Calculated properties

fluorosilicate glass (SiOF) with 7% F (modelled as Si36F8O68), reaction Si-O + H2 → Si-H + H-O of one molecule with one Si-O bond, at one 1.62 Å bond picked as typical, with the attacked Si bonded to 4 O, and the leaving O to 2 Si at an angle of 150° to the bond / r2SCAN+rVV10 (remark: this method missed its lab check on reaction energies; the glass is a bond-switching model) / overall reaction energy from the free gas molecule and guest-free glass to the product (negative if downhill): 1.23 eV
A-La2O3, point defect Al_La, most stable configuration of each charge state / hybrid DFT (HSE06) (remark: not checked against measurements) / V_rel (q = 0): -2.9 Å^3 / dE_f/dε for biaxial strain in the (001) plane, tension positive, q = 0: 217 meV/% / strain coefficient of the formation energy for uniaxial stress along [100], tension positive, charge state q = 0: 37 meV/%
the gas-phase dissociative ionization e⁻ + TaEtCl → TaCl + C2H5⁺ + 2 e⁻ / PBE0-D3(BJ)//ωB97X-D3(BJ) (remark: not checked against measurements; a ground state's spin is unsure) / thermochemical threshold at 0 K: 11.42 eV
gaseous RuFCl3, name: trichlorofluororuthenium / PBE0-D3(BJ)//ωB97X-D3(BJ) (remark: a ground state's spin is unsure) / relative electronic energy of the triplet (singlet = 0): 0.09 eV / ΔE_el (quintet − singlet): -0.04 eV
vacuum-separated HfO2 (001) slab containing 6 cation planes and constructed from the tetragonal structure (space group P42/nmc), indexing cell: 3.6 × 3.6 × 5.2 Å, surface substitution: 3 O by 2 N, substitutions per face: 1 per 25 Å² cell / r2SCAN on r2SCAN+rVV10 geometries (remark: not checked against measurements; the film left that phase as it relaxed, and what it became depends on the search) / excess energy normalised to surface area, averaged over both sides, taking the crystal and free NH3 and H2O at 0 K as zero: 4.754 J/m2 / E_form referenced to monoclinic P21/c bulk and free molecular NH3 and H2O at 0 K: 1404.8 meV per cation / reaction energy per 3 O replaced by 2 N in the bare film, consuming NH3 and releasing H2O (negative if favorable): 5.186 eV / vacuum-level difference ΔE_vac between the two sides (absolute value): 0.00 eV
gaseous Hmmp, name: 1-methoxy-2-methyl-2-propanol / binary-encounter-Bethe (BEB) theory on Hartree-Fock orbitals with an ωB97M-V threshold (remark: not checked against measurements) / total electron impact ionisation cross-section at 70 eV: 15.7 Å² / total electron impact ionisation cross-section at 100 eV: 15.7 Å² / total electron impact ionisation cross-section at 200 eV: 12.9 Å² / total electron impact ionisation cross-section at 500 eV: 7.74 Å² / total electron impact ionisation cross-section at 1000 eV: 4.74 Å²
amorphous In-Ga-Zn-O (In:Ga:Zn = 1:1:2), Ga atom (bonded to 4 O; 3.60 Å from the defect) at interstitial H (charge -1; as H on metal; nearest metals Zn at 1.7 Å, In at 1.9 Å, Ga at 2.9 Å, Zn at 3.4 Å and Zn at 3.5 Å) / LAK on r2SCAN geometries (remark: such values missed their lab check; a learned potential made the glass; usually not the lowest form at this charge; the sign means little, as η is near 1) / gallium-71 quadrupolar coupling C_Q: 10.1 MHz
wurtzite GaN (space group P63mc), Be on Ga's site, net spin 1 μB at charge 0 and 0 μB at charge -1 / DFT (r2SCAN) (remark: one charge would lose its carrier to a band; this level is far from its measurements; this method missed its lab check) / ε(0/−1) − E_v: -0.06 eV / E_c − ε(0/−1): 2.42 eV [experiment: GaN (P63mc): defect level above the valence band = 150 meV (for Be, acceptor activation energy), defect level above the valence band = 250 meV (for Be, acceptor, optical, approximate, photoluminescence)]
Se-doped GaAs (F-43m, 6.9×10²⁰ cm⁻³, 3.12% of As sites substituted), non-SOC calculation, ordered array of neutral impurities, host at its undoped r2SCAN lattice constants / HSE06 on r2SCAN geometries (remark: not checked against measurements) / root-mean-square matrix element for electron scattering by dopants, multiplied by the cell volume, at wavevector transfer 0.96 Å⁻¹ and 0.42 eV from the band edge: 71 eV Å³
Ag (space group Fm-3m), Ti migration by the vacancy mechanism, path: the lowest for long-range travel, on Ag's site, paired with a vacancy of Ag / DFT (PBEsol) (remark: a rival form or path lies close; this method missed its lab check) / pressure derivative of the migration barrier, dE_m/dP: 2.2 Å^3 / biaxial strain sensitivity of the activation energy for migration, (111) plane, tension positive, signed minimum over orientations: -27 meV/% / maximum ∂E_m/∂ε_biax over orientations, (111) plane, tensile strain positive: -9 meV/% / minimum strain derivative of the migration barrier over orientations, uniaxial stress along [100] (tensile strain positive): -64 meV/% / maximum strain derivative of the migration barrier over orientations, uniaxial stress along [100] (tensile strain positive): 29 meV/%
amorphous Ga-Zn oxide (Ga:Zn = 1:1), 12 O atoms (those within 4 Å of the defect) at an O vacancy (charge 0; the missing O was bonded to 1 Ga and 2 Zn; nearest metals Ga at 1.4 Å, Zn at 1.6 Å, Zn at 2.2 Å, Ga at 3.1 Å and Ga at 3.5 Å) / DFT (r2SCAN) (remark: not checked against measurements; a learned potential made the glass) / mean initial-state ΔE_B(O 1s) relative to the same atoms with no defect: -0.12 eV
excess Rh atom in non-crystalline HfO2, q = +2, E_F = E_g/2 above the VBM, average of the lowest-energy sites of all cells / PBEsol on r2SCAN geometries (remark: not checked against measurements; a learned potential made the glass; the glass settled further in some cells) / heat of solution relative to bulk Rh: 2.72 eV / solution energy referenced to the isolated Rh atom: -3.96 eV
SiH2Cl2 adsorbed on amorphous Al2O3 with 7.2 OH per nm², coverage 0.90 per nm², intact / RPA@PBEsol//r2SCAN+rVV10 (remark: not checked against measurements; one small patch, and a learned potential made the glass; the surface is metastable, as it has a lower form; a bond of the surface opens) / adsorption energy, negative when adsorption is favourable: -0.77 eV
CHCHC(CHC)CHC* + O* → CCHC(CHC)CHC* + OH* on Ni(111) / RPBE//rev-vdW-DF2 / activation barrier from reactants adsorbed at infinite separation: 1.39 eV
bare Cu(111) surface, reaction Ru(EtCp)2 → Ru(EtCp)* + EtCp* (Ru(EtCp)2 = bis(ethylcyclopentadienyl)ruthenium) at a full inhibitor layer of butanethiol (bound by BuSH → C4H9S* + ½ H2; 6.1 per nm²), at a gas pressure of 10 Pa, in a 1.48 nm² simulation cell / transition-state theory on optB88-vdW//r2SCAN+rVV10 (remark: not checked against measurements; a surface atom is drawn up, over an unknown barrier; from a constrained structure, not a true saddle; its electronic state is in doubt; the final products' energy is unknown; with estimated vibrations) / log10 of the net rate per site in s⁻¹ at 150 °C, ignoring competing reactions: -44.1 / log10 of the net rate per site in s⁻¹ at 250 °C, ignoring competing reactions: -35.8 / log10 of the net rate per site in s⁻¹ at 350 °C, ignoring competing reactions: -30.1
α-cristobalite SiO2(101) surface with 4.9 single silanol groups per nm², C atom (in C9H17N2Zr; bonded to 3 H and N; one of 4 alike) of the adsorbed product of the step O-H* + ZrCp(NMe2)3 → O-Zr(C5H5)(NMe2)2* + HNMe2, surface concentration Γ = 0.61 nm⁻² / r2SCAN on r2SCAN+rVV10 geometries (remark: the product may have lower forms) / Bader effective charge of carbon in the ground state: 0.46 e / Bader charge on core-ionised C, counting the hole's positive charge: -0.72 e / extra electrons in the adsorbate's Bader volumes with the core hole relative to the ground state (overestimate of charge transfer): 0.08 / difference between the highest and lowest initial-state C 1s shifts of like atoms: 0.24 eV
clean Si(100)-p(2×2) with buckled dimers, recoil ejection of Si from the surface, kick 50° from the outward normal at a random open azimuth to the Si atom, which has 3 Si-Si bonds to the surface and is outermost, 1.18 nm² cell at 0 K, one trajectory after a recoil of 14.27 eV / r2SCAN molecular dynamics / local magnetic moment in the atomic spheres of the Si at 100.7 fs: 0.55 Bohr magnetons
gaseous GaCl(OH)2, name: chlorodihydroxogallium / ωB97X-D3(BJ) / distance between Ga and Cl: 2.133 angstrom / distance from central Ga to ligand O: 1.766 angstrom / angle between the Ga–Cl and Ga–O bonds: 120 degrees / O–Ga–O angle: 119 degrees
Ir(acac)(CO)2 adsorbed on Ir(111) precovered with 2.5 acac per nm², 1.61 nm² cell, acac: acetylacetonate / rev-vdW-DF2 / minimum Ir(ads)-Ir(surf) bond distance: 2.61 angstrom / shortest adsorbate-to-substrate C–Ir bond distance: 1.92 angstrom / maximum C–C bond distance in the adsorbate: 1.51 angstrom / length of the Ir–O bond in the adsorbed state: 2.07 angstrom / largest C-O bond length inside the adsorbate: 1.29 angstrom / largest Ir-C bond length inside the adsorbate: 2.05 angstrom
reaction NH3* + Br* → NH2* + HBr* on Si-terminated tetragonal MoSi2(112) / r2SCAN+rVV10//rev-vdW-DF2 (remark: the same calculation in rev-vdW-DF2 missed its lab check; a lower minimum lies just before the saddle) / activation barrier from reactants adsorbed at infinite separation: 1.38 eV
amorphous InGaZnO4, In atom (neighbours O at 2.09, 2.10, 2.12, 2.17 and 2.50 Å; nearest metal In at 3.18 Å; 2.4 Å from the defect) at an O vacancy (charge +2; the missing O was bonded to 3 In and 1 Zn; nearest metals In at 2.1 Å, Zn at 2.2 Å, In at 2.4 Å, In at 2.9 Å and Ga at 3.0 Å) / DFT (r2SCAN) (remark: not checked against measurements; a learned potential made the glass; without the cell's charged background, about 0.2 eV higher per unit of positive charge; with the core hole its sign may differ) / initial-state In 1s core-level shift (CLS) from the mean In binding energy in the defect-free film: 0.58 eV / In 1s binding energy shift without final-state effects, relative to the same atom in the absence of the defect: 0.57 eV
electron-induced heterolytic cleavage BCl2(NCO) → BCl(NCO)⁺ + Cl⁻ in the gas phase / ωB97M-V//ωB97X-D3(BJ) (remark: not checked against measurements) / thermochemical threshold at 0 K: 8.37 eV
lone iron atom on a free-standing one-layer 1T-PtS2 membrane with two S vacancies, one in each face and as near each other as possible / r2SCAN+rVV10 (remark: not checked against measurements; the empty opening is metastable; leaving the opening costs more) / through-plane migration barrier across the sheet from the landing site: 0.89 eV
gas-phase dissociative ionization e⁻ + HfMeCl3 → HfMeCl2⁺ + Cl + 2 e⁻ / CCSD(T)//ωB97X-D3(BJ) (remark: not checked against measurements) / thermochemical threshold at 0 K: 12.69 eV
Al on Re(0001) in pseudomorphic registry / RPBE (remark: the same calculation in r2SCAN+rVV10 missed its lab check on wetting) / differential formation energy per atom of monolayer 1, unstrained bulk metal reference (wetting if negative): -0.83 eV / ΔE_f (ML 2) per atom vs. unstrained bulk metal: -0.13 eV / ΔE_f (ML 3) per atom vs. unstrained bulk metal: 0.07 eV / areal energy cost of depositing the first monolayer from the bulk metal (negative if favorable): -1.97 J/m2 / E_b(1 ML) = (E_slab + N E_atom − E_ML/slab)/N: 3.98 eV / energy per atom for the first ML to go subsurface, under the outermost substrate layer: 0.74 eV
gaseous Ir(SiH3)(CO)3⁺, doublet, cation of: tricarbonyl(silyl)iridium / ωB97X-D3(BJ) / Hirshfeld atomic charge of Ir: 0.22 e / total charge of the silyl moiety in the Hirshfeld scheme: 0.20 e / sum of the C and O Hirshfeld charges in each carbonyl ligand: 0.19 e / integrated spin density on the Ir atom (Hirshfeld partitioning): 0.65 / integrated Hirshfeld spin density on the silyl group: 0.08 / spin population of each coordinated CO from Hirshfeld analysis: 0.10
Co(CO)3(NO)/SiHCl3/H2 thermal ALD of CoSi (dosed in that order) on Co/Si-terminated CoSi(100), doses: 10 Pa for 2 s then 100 Pa for 10 s then 100 Pa for 10 s, with 5 s purges / a mean-field microkinetic model on optB88-vdW//rev-vdW-DF2 (worse than guessing on published processes) (remark: this model missed its lab check; growth from the precursor alone may be false; the model has no sink for the precursor's carbon, so any that stays limits growth; saturation is unsure, as dense layers rebuild the surface; no growth of CoSi, with solid SiO2 favoured; that may be false, as this functional puts deposition too far uphill) / net Co growth per cycle at 100 °C: 0.00 atoms/nm² / net Si growth per cycle at 100 °C: 0.00 atoms/nm²
HF2⁻-induced splitting of the B–O bond in the borosilicate glass model B(OH)2-OSi(OH)3 under aqueous conditions, associative attack at 1 molar etchant, with 3 more water molecules included explicitly / LC-ωPBE-D3(BJ)/SMD//B3LYP-D4 (remark: this method missed its lab check) / ΔG(separated reactants → reactant complex) at 25 °C: 6.6 kJ/mol / activation free energy ΔG‡ from the isolated reactants to TS1 at 25 °C (H transfer with formation of the B-F bond): 41.4 kJ/mol / Gibbs free energy at 25 °C of adduct intermediate Int1 referenced to the infinitely separated reactants: 10.1 kJ/mol / Gibbs free energy change from the isolated reactants to the second transition state (hydrogen transfer) at 25 °C: 18.1 kJ/mol / free energy of intermediate 2 (an adduct) with respect to the isolated reactants at 25 °C: 8.8 kJ/mol / Gibbs energy of the third activated complex (breaking of the B-O bond and transfer of H) minus that of the separated reactants at 25 °C: 42.3 kJ/mol
dissociation of NiHCl into NiCl and H in the gas phase / CCSD(T)//ωB97X-D3(BJ) (remark: not checked against measurements) / bond cleavage energy at 0 K: 2.47 eV
4H-SiC, point defect Au_C, 4H, hexagonal carbon site, +1 charge state, defect density 1e20 cm⁻³, electron-phonon scattering neglected / PBEsol (partly with r2SCAN force constants) + T-matrix and Boltzmann transport (remark: the same calculation in r2SCAN missed its lab check on dopants that give free carriers; the defect's scattering is probably a little low; from a small supercell, whose images affect the defect strongly) / mean phonon relaxation rate due to defect scattering at 2 THz: 27 ns⁻¹ / mean phonon relaxation rate due to defect scattering at 3 THz: 370 ns⁻¹ / mean phonon relaxation rate due to defect scattering at 4 THz: 68 ns⁻¹ / mean phonon relaxation rate due to defect scattering at 6 THz: 220 ns⁻¹ / mean phonon relaxation rate due to defect scattering at 8 THz: 180 ns⁻¹ / mean phonon relaxation rate due to defect scattering at 12 THz: 160 ns⁻¹
gaseous CF3CH2CH3, name: 1,1,1-trifluoropropane / binary-encounter-Bethe (BEB) theory on Hartree-Fock orbitals with an ωB97M-V threshold (remark: not checked against measurements) / total electron impact ionisation cross-section at 15 eV: 0.302 Å² / total electron impact ionisation cross-section at 20 eV: 1.52 Å² / total electron impact ionisation cross-section at 30 eV: 4.41 Å² / total electron impact ionisation cross-section at 50 eV: 7.59 Å² / total electron impact ionisation cross-section at 70 eV: 8.80 Å² / total electron impact ionisation cross-section at 100 eV: 9.21 Å²
electron-induced heterolytic cleavage IrI(CO)2 → Ir(CO)2⁺ + I⁻ in the gas phase / PBE0-D3(BJ)//ωB97X-D3(BJ) (remark: not checked against measurements; a ground state's spin is unsure) / thermochemical threshold at 0 K: 8.40 eV